Simulation summary

compound, space group, system, measured, functional, remark, result
Sc3SiTe2 (010), "C2/m, #12", 6.0 Å thick film, -, r2SCAN+SOC, doubtful: it includes the strain energy of another functional's geometry, surface formation energy 1.46 J m⁻²
TaMnTe2, P21/c, "sheet, 1 layer", -, rVV10, -, electron work function 4.42 eV
SnZnSb2, "I-42d, #122", -, band gap = 0.4 eV (chalcopyrite), B3LYP, -, calculated largest energy gap near the Fermi level 0.557 eV; calculated HOMO-LUMO gap 0.557 eV
Ga2Sr3GeSi, "C2, #5", "arsenic-for-germanium substitution (As_Ge), 1/5 substitution", -, r2SCAN+D3(BJ), doubtful: it includes the strain energy of another functional's geometry, substitution energy -0.75 eV